Relaxed structures from a DFT study of O on N's site at the perfect basal screw dislocation in GaN (P63mc)

They can include metastable forms and reference structures, such as a clean host or a free molecule. Learned potentials proposed many of the starting structures, and made any amorphous part.

The defect in the dipole's cell (Ga288N287O, charge +1), relaxed in r2SCAN:
576
Lattice="16.6421 -15.5336 1.5917 16.5744 15.5336 -1.592 0 0 12.7345" pbc="T T T"
N 23.269 7.445 -0.699
Ga 10.371 8.075 -0.619
N 12.211 7.447 -0.47
Ga 21.431 8.098 -0.525
N 21.437 10.047 -0.499
Ga 12.219 10.663 -0.474
N 21.415 4.91 -0.428
Ga 12.221 5.496 -0.416
N 17.74 7.462 -0.412
Ga 15.899 8.093 -0.399
N 15.903 10.042 -0.396
Ga 17.741 10.684 -0.395
Ga 21.35 2.987 -0.289
N 15.906 4.865 -0.319
Ga 17.737 5.515 -0.333
N 17.738 12.633 -0.318
Ga 15.901 13.266 -0.288
N 12.204 2.262 -0.188
N 17.724 2.276 -0.152
Ga 15.887 2.916 -0.154
N 15.924 -0.319 0.13
N 21.385 -0.316 0.146
Ga 17.745 0.33 0.104
Ga 12.238 0.317 0.177
N 3.861 2.278 0.213
Ga 29.742 2.911 0.201
N 17.767 -2.902 0.323
Ga 15.924 -2.27 0.296
N 12.245 -2.919 0.386
Ga 21.465 -2.276 0.424
N 10.429 -0.324 0.375
N 25.989 2.237 0.353
Ga 10.412 -2.268 0.529
N 10.402 -5.5 0.65
Ga 7.609 2.905 0.565
N 7.613 4.856 0.617
Ga 26.046 5.486 0.621
Ga 23.313 -4.846 0.679
N 23.314 -2.862 0.687
Ga 6.701 -4.844 0.933
Ga 24.202 8.09 0.872
N 27.021 -5.506 0.955
N 6.691 -2.891 0.962
Ga 24.216 2.881 0.988
N 24.212 4.832 0.955
Ga 9.444 5.488 0.97
N 9.434 7.444 0.961
Ga 27.034 -2.28 1.093
N 20.502 7.467 1.084
Ga 13.138 8.082 1.13
N 13.144 10.031 1.122
Ga 20.507 10.683 1.111
N 28.862 -2.92 1.223
Ga 4.856 -2.267 1.175
N 9.392 2.249 1.242
N 13.148 4.858 1.199
Ga 20.497 5.526 1.18
N 14.979 7.451 1.193
Ga 18.661 8.101 1.173
N 18.666 10.048 1.187
Ga 14.982 10.673 1.199
N 27.028 -0.33 1.28
Ga 6.645 0.353 1.32
N 18.666 4.873 1.263
Ga 14.982 5.502 1.261
N 14.981 12.623 1.29
Ga 18.662 13.27 1.282
N 4.839 -0.316 1.394
Ga 28.859 0.314 1.436
N 20.477 2.281 1.351
Ga 13.133 2.91 1.394
Ga 18.642 2.926 1.418
N 32.538 -0.318 1.469
Ga 1.151 0.33 1.488
N 14.968 2.269 1.452
N 14.999 -13.264 1.731
N 18.696 -0.313 1.716
Ga 14.995 0.321 1.704
Ga 20.513 0.351 1.729
Ga 18.68 -12.61 1.758
N 13.174 -0.324 1.783
N 28.808 2.257 1.784
Ga 4.795 2.929 1.845
N 18.697 -10.659 1.917
Ga 15.013 -10.032 1.924
N 15.007 -2.911 1.903
Ga 18.69 -2.267 1.905
Ga 26.984 2.902 1.942
N 13.175 -10.677 1.988
Ga 20.534 -10.019 2.004
N 15.006 -8.082 1.994
Ga 18.693 -7.439 2.011
N 18.698 -5.487 2
Ga 15.006 -4.861 1.992
N 20.533 -2.897 2.012
Ga 13.168 -2.273 1.952
Ga 9.444 0.32 1.957
N 6.59 2.246 2.03
N 20.534 -8.068 2.099
Ga 13.165 -7.449 2.06
N 13.169 -5.501 2.072
Ga 20.536 -4.857 2.078
N 9.461 -8.097 2.229
N 9.463 -2.906 2.163
N 26.988 4.841 2.174
Ga 6.663 5.489 2.2
Ga 24.238 -7.452 2.312
N 24.249 -5.488 2.29
Ga 9.472 -4.854 2.254
Ga 24.287 -2.359 2.312
O 24.474 -0.446 2.329
N 7.634 -5.493 2.502
Ga 26.101 -4.887 2.543
Ga 7.641 -2.253 2.544
N 23.271 7.439 2.484
N 26.104 -2.935 2.649
N 10.389 4.85 2.601
Ga 23.275 5.49 2.558
Ga 10.371 8.072 2.571
N 23.228 2.171 2.696
N 12.212 7.446 2.715
Ga 21.435 8.097 2.659
N 21.438 10.046 2.685
Ga 12.223 10.657 2.712
N 3.924 -2.899 2.767
Ga 29.789 -2.277 2.842
N 7.688 -0.31 2.758
Ga 10.377 2.906 2.832
N 21.44 4.861 2.758
Ga 12.221 5.495 2.768
N 17.741 7.457 2.771
Ga 15.9 8.09 2.785
N 15.904 10.04 2.788
Ga 17.743 10.682 2.789
Ga 26.172 0.302 2.938
Ga 21.424 2.912 2.903
N 15.906 4.863 2.865
Ga 17.739 5.51 2.85
N 17.739 12.631 2.867
Ga 15.902 13.265 2.898
N 29.789 -0.326 3.014
Ga 3.903 0.342 3.035
N 12.204 2.261 2.995
N 17.726 2.272 3.028
Ga 15.891 2.914 3.028
N 2.079 -0.314 3.054
Ga 31.617 0.321 3.079
N 17.757 -13.258 3.327
Ga 15.926 -12.618 3.337
N 15.931 -0.32 3.311
Ga 17.755 0.327 3.281
N 21.489 -0.331 3.354
Ga 12.238 0.316 3.359
N 3.861 2.278 3.397
Ga 29.746 2.91 3.385
N 15.936 -10.669 3.502
Ga 17.772 -10.025 3.514
N 17.769 -2.904 3.503
Ga 15.927 -2.271 3.478
Ga 23.281 0.337 3.526
N 26.019 2.221 3.542
N 21.463 -10.653 3.597
Ga 12.25 -10.037 3.602
N 17.77 -8.075 3.596
Ga 15.929 -7.444 3.585
N 15.933 -5.494 3.585
Ga 17.769 -4.856 3.582
N 12.244 -2.92 3.569
Ga 21.466 -2.287 3.607
N 10.429 -0.324 3.558
N 12.236 -8.089 3.658
Ga 21.463 -7.447 3.708
N 21.468 -5.491 3.687
Ga 12.242 -4.867 3.669
Ga 10.412 -2.268 3.713
Ga 7.609 2.904 3.749
Ga 10.397 -7.452 3.806
N 10.402 -5.502 3.832
N 7.612 4.855 3.802
Ga 26.054 5.489 3.805
N 23.303 -8.087 3.882
Ga 23.308 -4.874 3.869
N 23.297 -2.913 3.861
N 27.022 -5.509 4.149
Ga 6.702 -4.844 4.116
N 6.692 -2.891 4.146
N 24.22 4.835 4.137
N 9.433 7.439 4.147
Ga 24.203 8.088 4.055
Ga 24.231 2.894 4.168
Ga 9.444 5.485 4.155
Ga 27.046 -2.295 4.293
N 20.504 7.456 4.261
Ga 13.139 8.081 4.315
N 13.145 10.03 4.309
Ga 20.507 10.683 4.294
N 28.872 -2.929 4.41
Ga 4.856 -2.268 4.359
N 9.392 2.249 4.426
N 13.148 4.857 4.382
N 18.668 4.868 4.445
Ga 14.982 5.501 4.444
Ga 20.503 5.509 4.35
N 14.979 7.45 4.376
Ga 18.664 8.096 4.355
N 18.668 10.044 4.37
Ga 14.982 10.672 4.384
N 27.087 -0.351 4.494
Ga 6.644 0.353 4.504
N 20.478 2.263 4.531
N 14.984 12.621 4.475
Ga 18.662 13.27 4.466
N 4.838 -0.317 4.578
Ga 28.889 0.313 4.638
N 14.968 2.268 4.633
Ga 13.133 2.91 4.577
Ga 18.649 2.92 4.594
N 32.541 -0.318 4.654
Ga 1.153 0.33 4.673
N 15.002 -13.264 4.915
Ga 18.68 -12.611 4.941
N 18.696 -0.319 4.894
Ga 14.996 0.32 4.883
Ga 20.516 0.331 4.897
N 13.175 -0.325 4.965
N 28.821 2.258 4.972
Ga 4.795 2.928 5.029
N 18.696 -10.66 5.1
Ga 15.014 -10.032 5.107
N 15.007 -2.911 5.085
Ga 13.168 -2.274 5.134
Ga 18.69 -2.272 5.088
Ga 9.444 0.319 5.141
Ga 26.999 2.903 5.137
N 13.176 -10.677 5.17
Ga 20.533 -10.021 5.189
N 15.006 -8.082 5.177
Ga 13.166 -7.449 5.242
Ga 18.692 -7.44 5.195
N 18.696 -5.488 5.184
Ga 15.006 -4.861 5.175
N 20.531 -2.903 5.198
N 24.317 -0.324 5.226
N 6.59 2.245 5.214
N 20.533 -8.071 5.286
N 13.17 -5.501 5.255
Ga 20.535 -4.86 5.263
N 9.463 -2.906 5.346
N 9.464 -8.096 5.413
Ga 9.472 -4.855 5.436
N 26.994 4.844 5.357
Ga 6.663 5.489 5.385
Ga 24.239 -7.458 5.499
N 24.247 -5.5 5.476
Ga 24.26 -2.271 5.455
N 7.635 -5.494 5.685
Ga 26.086 -4.871 5.727
Ga 7.641 -2.253 5.728
Ga 23.271 5.491 5.74
N 23.27 7.441 5.665
N 26.077 -2.918 5.831
N 10.388 4.85 5.785
Ga 10.369 8.077 5.753
Ga 21.433 8.094 5.839
N 7.688 -0.311 5.941
N 23.198 2.236 5.886
N 21.43 4.873 5.942
N 12.209 7.447 5.899
N 21.438 10.044 5.868
Ga 12.216 10.662 5.895
N 3.924 -2.9 5.95
Ga 29.792 -2.279 6.03
Ga 10.376 2.906 6.016
N 15.906 4.863 6.047
Ga 12.22 5.496 5.951
Ga 17.739 5.509 6.029
N 17.741 7.457 5.953
Ga 15.9 8.09 5.968
N 15.905 10.039 5.973
Ga 17.743 10.681 5.972
Ga 26.071 0.312 6.062
Ga 21.399 2.928 6.086
N 17.74 12.631 6.05
Ga 15.903 13.265 6.082
N 2.08 -0.314 6.239
N 29.804 -0.33 6.21
Ga 3.904 0.342 6.22
N 12.203 2.261 6.178
N 17.724 2.272 6.206
Ga 15.889 2.914 6.208
Ga 31.625 0.322 6.269
N 17.758 -13.258 6.512
Ga 15.928 -12.618 6.522
N 15.927 -0.32 6.491
N 21.447 -0.322 6.55
Ga 12.237 0.316 6.541
Ga 17.75 0.327 6.455
Ga 23.246 0.355 6.615
N 3.861 2.278 6.581
Ga 29.751 2.913 6.573
N 15.936 -10.669 6.686
Ga 17.773 -10.025 6.698
N 17.768 -2.905 6.687
Ga 15.926 -2.271 6.661
N 10.428 -0.324 6.741
N 26.006 2.243 6.719
N 21.463 -10.654 6.782
Ga 12.254 -10.035 6.786
N 12.238 -8.087 6.842
N 17.77 -8.075 6.78
Ga 15.929 -7.444 6.769
N 15.932 -5.494 6.769
Ga 17.769 -4.857 6.766
N 12.245 -2.92 6.752
Ga 21.463 -2.279 6.79
Ga 21.465 -7.444 6.892
N 21.47 -5.488 6.871
Ga 12.243 -4.866 6.852
Ga 10.412 -2.268 6.896
Ga 7.609 2.905 6.933
Ga 10.399 -7.449 6.989
N 10.403 -5.5 7.015
Ga 23.309 -4.856 7.042
N 23.298 -2.896 7.026
N 7.613 4.856 6.986
Ga 26.055 5.496 6.988
N 23.302 -8.089 7.068
Ga 24.203 8.091 7.236
N 27.017 -5.503 7.329
Ga 6.702 -4.845 7.299
N 6.692 -2.892 7.329
Ga 24.225 2.919 7.337
N 24.219 4.857 7.322
Ga 9.444 5.488 7.338
N 9.431 7.443 7.329
N 20.501 7.464 7.445
Ga 4.856 -2.267 7.543
Ga 27.031 -2.275 7.463
Ga 20.495 5.521 7.531
Ga 13.137 8.084 7.497
Ga 18.661 8.099 7.537
N 13.142 10.033 7.491
Ga 20.506 10.684 7.476
N 28.859 -2.923 7.591
N 27.048 -0.329 7.636
N 9.393 2.249 7.61
N 13.146 4.858 7.566
N 18.661 4.874 7.628
Ga 14.98 5.503 7.625
N 14.977 7.452 7.559
N 18.667 10.047 7.554
Ga 14.98 10.674 7.566
Ga 18.662 13.27 7.65
Ga 6.645 0.353 7.688
N 20.46 2.278 7.718
N 14.978 12.624 7.657
N 4.839 -0.317 7.762
N 32.544 -0.319 7.842
Ga 28.861 0.315 7.808
N 14.966 2.269 7.814
Ga 13.131 2.911 7.759
Ga 18.632 2.927 7.777
Ga 1.155 0.331 7.858
N 15.007 -13.264 8.101
Ga 18.681 -12.61 8.126
N 13.171 -0.325 8.147
N 18.671 -0.318 8.079
Ga 14.991 0.32 8.063
Ga 20.477 0.346 8.067
N 28.813 2.261 8.153
Ga 4.795 2.93 8.213
N 18.697 -10.659 8.284
Ga 15.016 -10.031 8.292
N 15.006 -2.912 8.268
Ga 13.167 -2.273 8.317
Ga 18.686 -2.271 8.271
Ga 9.445 0.319 8.325
Ga 26.99 2.908 8.311
N 13.179 -10.675 8.356
Ga 20.534 -10.019 8.372
N 15.007 -8.081 8.361
Ga 13.167 -7.448 8.427
Ga 18.693 -7.44 8.379
N 13.169 -5.5 8.439
N 18.697 -5.487 8.367
Ga 15.006 -4.861 8.358
Ga 20.536 -4.856 8.445
N 20.529 -2.898 8.383
N 24.318 -0.322 8.368
N 6.59 2.245 8.398
N 20.534 -8.069 8.47
N 9.464 -2.905 8.529
N 26.993 4.849 8.541
N 9.465 -8.09 8.595
Ga 9.472 -4.854 8.62
Ga 24.254 -2.267 8.627
Ga 6.663 5.492 8.568
Ga 24.237 -7.449 8.681
N 24.244 -5.489 8.657
N 23.268 7.452 8.849
N 7.635 -5.491 8.868
Ga 26.085 -4.862 8.907
Ga 7.641 -2.253 8.911
Ga 23.267 5.507 8.921
Ga 10.368 8.08 8.934
N 26.073 -2.907 9.01
N 10.388 4.851 8.969
Ga 21.43 8.102 9.021
N 3.924 -2.899 9.134
N 7.689 -0.31 9.125
N 23.183 2.274 9.052
N 21.424 4.891 9.125
Ga 12.22 5.498 9.135
N 12.209 7.449 9.082
N 17.739 7.462 9.136
N 21.437 10.05 9.051
Ga 12.215 10.665 9.077
Ga 29.785 -2.275 9.209
Ga 26.063 0.316 9.231
Ga 10.377 2.907 9.2
N 15.902 4.865 9.231
Ga 17.733 5.515 9.213
Ga 15.898 8.093 9.151
N 15.903 10.042 9.155
Ga 17.741 10.684 9.154
N 17.737 12.633 9.233
Ga 21.378 2.953 9.264
Ga 15.9 13.267 9.264
N 2.081 -0.314 9.424
N 29.788 -0.325 9.384
Ga 3.904 0.343 9.404
Ga 31.614 0.322 9.449
N 12.204 2.262 9.362
N 17.713 2.275 9.391
Ga 15.88 2.917 9.392
Ga 17.726 0.329 9.636
Ga 23.185 0.404 9.65
N 17.759 -13.257 9.696
Ga 15.929 -12.617 9.708
N 15.912 -0.322 9.674
N 21.421 -0.311 9.725
Ga 12.238 0.317 9.726
Ga 15.922 -2.272 9.845
N 3.862 2.278 9.765
Ga 29.744 2.912 9.755
N 15.937 -10.668 9.871
Ga 17.773 -10.024 9.882
Ga 17.768 -4.858 9.949
N 12.245 -2.919 9.937
N 17.765 -2.906 9.871
N 10.429 -0.324 9.925
N 25.994 2.247 9.897
N 21.463 -10.652 9.966
Ga 12.254 -10.033 9.97
N 12.238 -8.085 10.026
N 17.77 -8.073 9.964
Ga 15.929 -7.444 9.953
N 15.931 -5.494 9.953
Ga 12.243 -4.865 10.037
Ga 21.462 -2.275 9.974
Ga 21.466 -7.44 10.075
N 21.472 -5.482 10.054
Ga 10.412 -2.267 10.08
Ga 7.609 2.906 10.116
Ga 10.4 -7.446 10.173
N 10.403 -5.497 10.199
Ga 23.31 -4.844 10.225
N 23.301 -2.878 10.217
N 7.613 4.857 10.169
Ga 26.056 5.501 10.17
N 23.303 -8.084 10.251
Ga 24.202 8.091 10.423
N 27.015 -5.5 10.51
Ga 6.702 -4.843 10.483
N 6.692 -2.89 10.513
Ga 24.225 2.942 10.501
N 24.218 4.872 10.5
Ga 9.443 5.489 10.52
N 9.431 7.445 10.511
Ga 27.028 -2.27 10.643
N 20.499 7.475 10.629
Ga 4.856 -2.267 10.726
N 13.147 4.858 10.749
Ga 20.487 5.536 10.714
N 14.978 7.453 10.744
Ga 13.138 8.084 10.68
Ga 18.658 8.104 10.722
N 13.142 10.034 10.672
N 18.665 10.05 10.737
Ga 14.98 10.675 10.749
Ga 20.506 10.684 10.661
N 28.856 -2.92 10.774
N 27.036 -0.324 10.817
N 9.393 2.249 10.793
N 18.657 4.88 10.81
Ga 14.981 5.503 10.811
N 14.978 12.625 10.84
Ga 18.661 13.27 10.833
N 4.84 -0.317 10.946
Ga 6.645 0.353 10.871
N 20.448 2.288 10.898
Ga 13.132 2.911 10.945
N 32.538 -0.318 11.023
Ga 1.151 0.33 11.04
Ga 28.853 0.316 10.986
N 14.968 2.27 11.003
Ga 18.618 2.935 10.959
Ga 20.425 0.357 11.23
N 15.001 -13.263 11.284
Ga 18.681 -12.609 11.31
N 13.173 -0.324 11.334
N 18.645 -0.322 11.255
Ga 14.993 0.321 11.254
N 28.805 2.261 11.336
Ga 4.795 2.929 11.396
N 13.177 -10.676 11.54
N 18.698 -10.658 11.468
Ga 15.014 -10.031 11.476
N 15.006 -8.081 11.545
Ga 15.006 -4.86 11.543
N 15.007 -2.91 11.454
Ga 13.168 -2.273 11.502
Ga 18.682 -2.274 11.455
Ga 9.445 0.32 11.508
Ga 26.98 2.904 11.493
Ga 20.534 -10.017 11.556
Ga 13.166 -7.448 11.611
Ga 18.693 -7.438 11.563
N 13.169 -5.5 11.624
N 18.697 -5.485 11.552
Ga 20.536 -4.855 11.627
N 20.531 -2.896 11.568
N 24.347 -0.324 11.625
N 6.591 2.246 11.581
N 20.535 -8.066 11.653
N 9.464 -2.905 11.713
N 26.987 4.844 11.724
N 9.465 -8.086 11.779
N 24.244 -5.481 11.841
Ga 9.472 -4.854 11.805
Ga 24.261 -2.259 11.828
Ga 6.663 5.492 11.75
Ga 24.237 -7.445 11.864
N 7.634 -5.491 12.053
Ga 26.088 -4.862 12.09
Ga 7.641 -2.253 12.095
Ga 23.269 5.496 12.112
N 26.078 -2.908 12.196
N 23.167 2.342 12.2
N 10.388 4.852 12.152
N 3.924 -2.898 12.317
N 7.689 -0.31 12.309
Ga 29.785 -2.275 12.39
Ga 26.061 0.319 12.429
Ga 10.377 2.907 12.383
N 2.079 -0.313 12.606
N 29.781 -0.325 12.564
Ga 3.903 0.342 12.586
Ga 31.611 0.322 12.631
Ga 23.03 0.493 12.585
N 17.757 -13.257 12.879
Ga 15.927 -12.618 12.89
N 15.936 -10.669 13.054
N 21.464 -10.652 13.148
Ga 17.772 -10.024 13.065
N 17.77 -8.074 13.147
Ga 15.929 -7.444 13.137
N 15.932 -5.493 13.137
Ga 17.769 -4.855 13.134
Ga 12.25 -10.036 13.154
N 12.236 -8.087 13.21
N 21.475 -5.478 13.238
Ga 12.242 -4.866 13.221
Ga 21.467 -7.439 13.259
N 23.303 -8.084 13.433
Ga 10.398 -7.449 13.359
